BiVP2Br2 (space group Pm), neutral P vacancy (next to 2 V), 24-atom cell, from the pure elements; PBE+D3(BJ); formation energy: 0.36 eV
Si2CGe (space group P3m1), neutral C-on-Si antisite (3-fold site), 36-atom cell; LDA; density of states within about 0.4 eV of the Fermi level: 0.227 states/eV per atom